We ran r2SCAN+D4 on PF5 [P63/mmc] and found that its position of the strongest Raman peak above 50 cm⁻¹ is 805 cm^-1, its differential Raman cross-section per unit volume of the most intense peak above 50 cm⁻¹ is 29.0 10⁻⁹ per cm and steradian, its combined scattering efficiency of all Raman peaks above 50 cm⁻¹ (longitudinal optical phonons omitted) is 52.1 10⁻⁹ per cm and steradian, its contribution of the strongest Raman mode to the total peak area above 50 cm⁻¹ (without longitudinal optical modes) is 56 % and its ω_max(Γ) without LO-TO splitting is 1001 cm^-1.